First-principles data

Compound; System; Functional; Remark; Distance between Al and its nearest neighbor Si in the +1 charge state [Å]
β-molybdenum disilicide; interstitial aluminum atom (Al_i); r²SCAN; the guest may have taken a host atom's site; 2.43